DFT results

DFT-r2SCAN run on ScTe(110) slab (P4/nmm, #129), 11.3 Å film finished: surface energy = 0.36 J/m^2
DFT-r2SCAN run on AuO₂Rh(101̄0) slab (P6₃/mmc, #194), 10.6 Å film finished: surface energy = 1.22 J/m^2
DFT-r2SCAN run on CdSbTl(010) slab (Pnma, #62), 4.9 Å film finished: surface energy = 0.36 J/m^2
SevenNet-l3i5 (machine-learned potential) run on Cd2Zn3S5 (Cm), (010) surface, 7.8 Å film finished: surface energy = 0.37 J/m^2
DFT-HSE06 run on NiS₄Zr₂(010) slab (Cm, #8), 9.1 Å film finished: surface energy = 0.90 J/m^2
DFT-r2SCAN run on YNi4P2 (P42/mnm), (001) surface, 8.9 Å film finished: surface energy = 1.87 J/m^2
PBEsol+SOC run on Li₂N₂U(112̄0) slab (P3̄m1, #164), 3.4 Å film finished: surface energy = 1.15 J/m^2
DFT-PBEsol run on La3IrNi2Zn3 (P-62m), (10-10) surface, 6.2 Å film finished: surface energy = 1.22 J/m^2
DFT (LDA) run on C₃MoTi₃(001) slab (Cmcm, #63), 10.7 Å film (remark: doubtful: it includes the strain energy of another functional's geometry) finished: surface energy = 2.18 J/m^2
PET-OMat-S (machine-learned potential) run on Y3IrAg2 (P-3m1), (10-10) surface, 4.3 Å film finished: surface energy = 1.04 J/m^2
HSE12s run on La9Ga4 (I4/m), (101) surface, 9.3 Å film (remark: doubtful: it includes the strain energy of another functional's geometry) finished: surface energy = 0.85 J/m^2
SCAN+rVV10 run on SSc₂Se(112̄0) slab (P6₃/mmc, #194), 9.2 Å film (remark: doubtful: it includes the strain energy of another functional's geometry) finished: surface energy = 1.28 J/m^2
SevenNet-0 (machine-learned potential) run on BaEr₂NiO₅(100) slab (Immm, #71), 5.5 Å film finished: surface energy = 1.24 J/m^2
PET-OMat-S (machine-learned potential) run on AgCu₇(110) slab (P4/mmm, #123), 7.4 Å film finished: surface energy = 1.36 J/m^2
r2SCAN+SOC run on In₄PdZn(101) slab (P4/mmm, #123), 3.7 Å film (remark: doubtful: it includes the strain energy of another functional's geometry) finished: surface energy = 0.65 J/m^2
DFT-PBEsol run on Mg₄PdZn₂(0001) slab (R3̄m, #166), 14.4 Å film finished: surface energy = 0.81 J/m^2